{"compound": "gaseous NiH(Me-amd)", "system": "Me-amd: N,N'-dimethylacetamidinate", "method": "ωB97M-V//ωB97X-D3(BJ)", "remark": "the singlet is spin-contaminated, so the true gap may be twice this", "spin-state splitting (singlet minus triplet) [kJ/mol]": 22.7}
{"compound": "N_S-doped HfS2 (P-3m1) at 2.08% site fraction, 6.2×10²⁰ N/cm³", "system": "bulk layered crystal, periodic array of neutral dopants, at the undoped r2SCAN+rVV10 lattice, no spin-orbit coupling", "method": "HSE06 on r²SCAN+rVV10 geometries", "remark": "not checked against measurements", "hole Fermi energy Ev − EF of the undoped host at equal hole density in the rigid-band approximation [eV]": 0.135, "DOS(EF) of the pristine host under equivalent rigid-band hole doping [per eV per cm³]": 4.8e+21}
{"compound": "gaseous PH2(NiPr2)", "system": "name: (diisopropylamino)phosphine", "method": "B2GP-PLYP-D3(BJ)//ωB97X-D3(BJ)", "remark": "not checked against measurements; the ion is at best metastable", "adiabatic ionisation energy [eV]": 7.37}
{"compound": "rock salt ZnO with Na on 8.33% of the cation sites and compensating vacancies on 4.17% of the O sites", "system": "stress-free, one quasi-random Zn44Na4O46 cell", "method": "DFT-LDA", "remark": "not checked against measurements", "unit-cell edge length a [Å]": 4.231}